DFT results

rhombohedral Ca3CoMnO6 (R-3c); PBEsol+U; magnetization M 0.55 Bohr magnetons per atom
rhombohedral Mg3RhZn8 (R3m); PET-MAD-S 1.6 (machine-learned potential); single-crystal elastic constant C44 46.48 GPa; ν (Hill average) 0.257